Computed values

a-Ge40S60; r²SCAN+rVV10 (remark: a learned potential made the glass); c_v (harmonic, 500 K) 0.495 kJ/(kg K); c_v (harmonic, 600 K) 0.501 kJ/(kg K)
a-Ge15S40Te29Se16; r²SCAN+rVV10 (remark: a learned potential made the glass); c_v (harmonic, 500 K) 0.330 kJ/(kg K); c_v (harmonic, 600 K) 0.333 kJ/(kg K)
a-As44Ge20Se36; r²SCAN+rVV10 (remark: a learned potential made the glass); c_v (harmonic, 500 K) 0.322 kJ/(kg K); c_v (harmonic, 600 K) 0.324 kJ/(kg K)
amorphous 65.3Al2O3–34.7BaO (mol%); r²SCAN+rVV10 (remark: a learned potential made the glass); c_v (harmonic, 100 K) 0.216 kJ/(kg K); c_v (harmonic, 150 K) 0.328 kJ/(kg K); c_v (harmonic, 200 K) 0.423 kJ/(kg K); c_v (harmonic, 250 K) 0.501 kJ/(kg K); c_v (harmonic, 300 K) 0.562 kJ/(kg K); c_v (harmonic, 400 K) 0.647 kJ/(kg K)
amorphous As29In17Se54; r²SCAN+rVV10 (remark: a learned potential made the glass); c_v (harmonic, 100 K) 0.213 kJ/(kg K); c_v (harmonic, 150 K) 0.252 kJ/(kg K); c_v (harmonic, 200 K) 0.270 kJ/(kg K); c_v (harmonic, 250 K) 0.279 kJ/(kg K); c_v (harmonic, 300 K) 0.284 kJ/(kg K); c_v (harmonic, 400 K) 0.290 kJ/(kg K)
amorphous 40.8In2O3–36.6SnO2–22.5WO3 (mol%); r²SCAN+rVV10 (remark: a learned potential made the glass); c_v (harmonic, 500 K) 0.409 kJ/(kg K); c_v (harmonic, 600 K) 0.422 kJ/(kg K)
Ca70Zr20La10 metallic glass; DFT-r2SCAN (remark: a learned potential made the glass; the alloy has partly unmixed; some cells are partly ordered); c_v (harmonic, 100 K) 0.331 kJ/(kg K); c_v (harmonic, 150 K) 0.373 kJ/(kg K); c_v (harmonic, 200 K) 0.390 kJ/(kg K); c_v (harmonic, 250 K) 0.399 kJ/(kg K); c_v (harmonic, 300 K) 0.403 kJ/(kg K); c_v (harmonic, 400 K) 0.408 kJ/(kg K)
amorphous Si71Sr19La10 oxide; r²SCAN+rVV10 (remark: a learned potential made the glass); c_v (harmonic, 500 K) 0.715 kJ/(kg K); c_v (harmonic, 600 K) 0.755 kJ/(kg K)
amorphous 94.7SiO2–5.3Al2O3 (mol%); r²SCAN+rVV10 (remark: a learned potential made the glass); c_v (harmonic, 500 K) 0.973 kJ/(kg K); c_v (harmonic, 600 K) 1.04 kJ/(kg K)
a-P15Te50S35; r²SCAN+rVV10 (remark: a learned potential made the glass); c_v (harmonic, 500 K) 0.302 kJ/(kg K); c_v (harmonic, 600 K) 0.305 kJ/(kg K)
amorphous Co50Fe21Ti17Nb12; DFT-r2SCAN (remark: a learned potential made the glass; some cells are partly ordered); c_v (harmonic, 500 K) 0.402 kJ/(kg K); c_v (harmonic, 600 K) 0.405 kJ/(kg K)
Fe79B13P8 metallic glass; DFT-r2SCAN (remark: a learned potential made the glass); c_v (harmonic, 500 K) 0.491 kJ/(kg K); c_v (harmonic, 600 K) 0.499 kJ/(kg K)
amorphous Sb37Ge23Te40; r²SCAN+rVV10 (remark: a learned potential made the glass); c_v (harmonic, 500 K) 0.219 kJ/(kg K); c_v (harmonic, 600 K) 0.220 kJ/(kg K)
a-Ge44As24Se32; r²SCAN+rVV10 (remark: a learned potential made the glass); c_v (harmonic, 500 K) 0.325 kJ/(kg K); c_v (harmonic, 600 K) 0.327 kJ/(kg K)
amorphous Hf84Lu16 oxynitride with 50% N; r²SCAN+rVV10 (remark: a learned potential made the glass); c_v (harmonic, 500 K) 0.282 kJ/(kg K); c_v (harmonic, 600 K) 0.291 kJ/(kg K)
amorphous 52.4In2O3–29ZnO–8.9Ga2O3–9.7SiO2 (mol%); r²SCAN+rVV10 (remark: a learned potential made the glass); c_v (harmonic, 500 K) 0.463 kJ/(kg K); c_v (harmonic, 600 K) 0.477 kJ/(kg K)
amorphous 73.9In2O3–26.1MgO (mol%); r²SCAN+rVV10 (remark: a learned potential made the glass); c_v (harmonic, 100 K) 0.170 kJ/(kg K); c_v (harmonic, 150 K) 0.251 kJ/(kg K); c_v (harmonic, 200 K) 0.312 kJ/(kg K); c_v (harmonic, 250 K) 0.355 kJ/(kg K); c_v (harmonic, 300 K) 0.386 kJ/(kg K); c_v (harmonic, 400 K) 0.424 kJ/(kg K)
a-Si23Ge11Te66; r²SCAN+rVV10 (remark: a learned potential made the glass); c_v (harmonic, 500 K) 0.247 kJ/(kg K); c_v (harmonic, 600 K) 0.248 kJ/(kg K)
a-Si0.54Mg0.27B0.1Ca0.09O1.098N0.328; r²SCAN+rVV10 (remark: a learned potential made the glass); c_v (harmonic, 100 K) 0.260 kJ/(kg K); c_v (harmonic, 150 K) 0.427 kJ/(kg K); c_v (harmonic, 200 K) 0.566 kJ/(kg K); c_v (harmonic, 250 K) 0.680 kJ/(kg K); c_v (harmonic, 300 K) 0.773 kJ/(kg K); c_v (harmonic, 400 K) 0.910 kJ/(kg K)
amorphous 74.5ZnO–19.1SnO2–6.4In2O3 (mol%); r²SCAN+rVV10 (remark: a learned potential made the glass); c_v (harmonic, 100 K) 0.205 kJ/(kg K); c_v (harmonic, 150 K) 0.293 kJ/(kg K); c_v (harmonic, 200 K) 0.359 kJ/(kg K); c_v (harmonic, 250 K) 0.407 kJ/(kg K); c_v (harmonic, 300 K) 0.441 kJ/(kg K); c_v (harmonic, 400 K) 0.483 kJ/(kg K)
amorphous 66.7SiO2–19B2O3–14.3MgO (mol%); r²SCAN+rVV10 (remark: a learned potential made the glass); c_v (harmonic, 100 K) 0.289 kJ/(kg K); c_v (harmonic, 150 K) 0.446 kJ/(kg K); c_v (harmonic, 200 K) 0.580 kJ/(kg K); c_v (harmonic, 250 K) 0.694 kJ/(kg K); c_v (harmonic, 300 K) 0.791 kJ/(kg K); c_v (harmonic, 400 K) 0.942 kJ/(kg K)
amorphous 12.1Na2O–13.5K2O–15.9BaO–4.3Al2O3–54.2P2O5 (mol%); r²SCAN+rVV10 (remark: a learned potential made the glass); c_v (harmonic, 100 K) 0.309 kJ/(kg K); c_v (harmonic, 150 K) 0.429 kJ/(kg K); c_v (harmonic, 200 K) 0.524 kJ/(kg K); c_v (harmonic, 250 K) 0.599 kJ/(kg K); c_v (harmonic, 300 K) 0.661 kJ/(kg K); c_v (harmonic, 400 K) 0.755 kJ/(kg K)
a-Al0.43Si0.38Zr0.1B0.09O1.353N0.258; r²SCAN+rVV10 (remark: a learned potential made the glass); c_v (harmonic, 500 K) 0.909 kJ/(kg K); c_v (harmonic, 600 K) 0.965 kJ/(kg K)
a-Si0.53B0.22Ca0.18Y0.07O1.02N0.437; r²SCAN+rVV10 (remark: a learned potential made the glass); c_v (harmonic, 100 K) 0.247 kJ/(kg K); c_v (harmonic, 150 K) 0.390 kJ/(kg K); c_v (harmonic, 200 K) 0.511 kJ/(kg K); c_v (harmonic, 250 K) 0.612 kJ/(kg K); c_v (harmonic, 300 K) 0.695 kJ/(kg K); c_v (harmonic, 400 K) 0.822 kJ/(kg K)
a-As38Se37Te25; r²SCAN+rVV10 (remark: a learned potential made the glass); c_v (harmonic, 500 K) 0.274 kJ/(kg K); c_v (harmonic, 600 K) 0.275 kJ/(kg K)
a-Si52N23H18B7 (2.011 g/cm3); r²SCAN+rVV10 (remark: a learned potential made the glass); c_v (harmonic, 100 K) 0.277 kJ/(kg K); c_v (harmonic, 150 K) 0.452 kJ/(kg K); c_v (harmonic, 200 K) 0.597 kJ/(kg K); c_v (harmonic, 250 K) 0.714 kJ/(kg K); c_v (harmonic, 300 K) 0.807 kJ/(kg K); c_v (harmonic, 400 K) 0.941 kJ/(kg K)
amorphous Hf93La7 oxide; r²SCAN+rVV10 (remark: a learned potential made the glass); c_v (harmonic, 100 K) 0.118 kJ/(kg K); c_v (harmonic, 150 K) 0.173 kJ/(kg K); c_v (harmonic, 200 K) 0.216 kJ/(kg K); c_v (harmonic, 250 K) 0.249 kJ/(kg K); c_v (harmonic, 300 K) 0.273 kJ/(kg K); c_v (harmonic, 400 K) 0.303 kJ/(kg K)
a-Ga23Sb7Te70; r²SCAN+rVV10 (remark: a learned potential made the glass); c_v (harmonic, 500 K) 0.217 kJ/(kg K); c_v (harmonic, 600 K) 0.217 kJ/(kg K)
amorphous 55SiO2–25ZrO2–20TiO2 (mol%); r²SCAN+rVV10 (remark: a learned potential made the glass); c_v (harmonic, 100 K) 0.229 kJ/(kg K); c_v (harmonic, 150 K) 0.358 kJ/(kg K); c_v (harmonic, 200 K) 0.463 kJ/(kg K); c_v (harmonic, 250 K) 0.548 kJ/(kg K); c_v (harmonic, 300 K) 0.615 kJ/(kg K); c_v (harmonic, 400 K) 0.712 kJ/(kg K)
amorphous Hf56Y34Ta10 oxide; r²SCAN+rVV10 (remark: a learned potential made the glass); c_v (harmonic, 500 K) 0.362 kJ/(kg K); c_v (harmonic, 600 K) 0.373 kJ/(kg K)
a-Si0.8Al0.2O0.271N1.086; r²SCAN+rVV10 (remark: a learned potential made the glass); c_v (harmonic, 500 K) 0.965 kJ/(kg K); c_v (harmonic, 600 K) 1.03 kJ/(kg K)
a-As32Te42Se26; r²SCAN+rVV10 (remark: a learned potential made the glass); c_v (harmonic, 500 K) 0.251 kJ/(kg K); c_v (harmonic, 600 K) 0.252 kJ/(kg K)